{"formula": "Si(100)-(2×1), with one H on each dimer atom", "case": "one impact of a neutral 25 eV Xe atom, incident along the normal, on a line that passes 1.92 Å from Si 1.2 Å below the top and 0.14 Å from Si 2.5 Å below the top, slab at 0 K, depths below the host's highest atom, negative above it", "xc": "r²SCAN molecular dynamics", "remark": "one trajectory, not a mean", "kinetic energy of the projectile (at 1.3 fs) [eV]": 25.02, "kinetic energy of the projectile (at 11.6 fs) [eV]": 24.96, "kinetic energy of the projectile (at 22.3 fs) [eV]": 24.76, "kinetic energy of the projectile (at 33.1 fs) [eV]": 24.31, "kinetic energy of the projectile (at 44.1 fs) [eV]": 23.06, "kinetic energy of the projectile (at 55.1 fs) [eV]": 19.81}